Computed values

SnS, 2D sheet, strained +1.5% along both in-plane axes by LDA → lowest optical phonon frequency at Γ (imaginary shown as negative) 46.99 1/cm
Ge₂InSbTe₅ [P3m1, #156], under uniaxial strain of +1.6% in the [1-100] direction by rVV10 → D(E) averaged from about 0.2 eV below to about 0.2 eV above E_F 0.337 states/eV per atom, strain energy per atom 1.063 meV per atom, σ (uniaxial, tension positive) 0.683 GPa